DFT results

La3MgAl2O9 in #164 was studied in HSE06, where its calculated energy gap equals 0.0 eV.
Mn2PuSe4 in #63 was studied in r2SCAN, where its volume equals 22 Å³ per atom.
Within r2SCAN+rVV10, Pb2EuS3 in #164 is found to have a sulfur 3p occupation number per atom of 4.7 and an EF-referenced center of mass of the occupied S 3p partial DOS of -3.89 eV.
Within r2SCAN, Ag2ZnGa8 in #12 is found to have a wavelength at the reflectance minimum of 540 nm and a reflectance at the dip of 73 %.
CaB2S4 in #148 was studied in r2SCAN, where its boron 2p occupation number per atom equals 2.3, its sulfur 3p occupation number per atom equals 4.6 and its occupied S 3p band centre relative to the VBM equals -2.13 eV.
Within r2SCAN, La2Rh2Au3 in #12 is found to have an elastic shear modulus of 28.0 GPa, a Young's modulus of 77.0 GPa, a Poisson's ratio of 0.38, a mass per unit volume of 12 g/cc, an incompressibility K of 103 GPa and an A^U of 0.71.
V4CoIr5 in #123 was studied in r2SCAN, where its mean V Bader volume equals 9.1 Å³, its mean Co Bader volume equals 9.9 Å³ and its mean Ir Bader volume equals 17.8 Å³.
Within r2SCAN, MnTa3S6 in #182 is found to have a plasma energy of 2.33 eV, a r.m.s. Fermi speed of 3.72 ×10⁵ m/s, a λ × ρ0 of 34.4 ×10⁻¹⁶ Ω m², a plasma frequency along the direction where it is lowest of 1.19 eV, a maximum plasma frequency of 2.73 eV and a figure of merit ρλ along the optimal transport axis of 24.9 ×10⁻¹⁶ Ω m².